{"formula": "orthorhombic Ga₆Ni₅Mn", "sg": "Immm", "xc": "HSE03", "remark": "not the ground state", "DOS near EF (about ±0.4 eV) [states/eV per atom]": 0.341, "spin polarization around the Fermi energy [%]": -21.69, "maximum atom-resolved spin moment [μB]": 3.623}
{"formula": "trigonal CrTa₂Hf₃N₆", "sg": "P3m1", "xc": "SOGGA", "DOS near EF (about ±0.4 eV) [states/eV per atom]": 0.350, "spin polarization around the Fermi energy [%]": 20.37, "maximum atom-resolved spin moment [μB]": 2.000}